Computed values

[MACE-MPA-0 (machine-learned potential)] half-Heusler LuPtSb (space group F-43m, No. 216), (110) surface, 6.8-Å-thick slab: surface energy σ = 1.10 J m⁻²
[r²SCAN+D3(BJ)-ATM] Sc3Ag3InSe8 (space group R-3m, No. 166), In_{Sc}[0] center, pure-element reservoirs, 30-atom supercell: formation enthalpy = 3.20 eV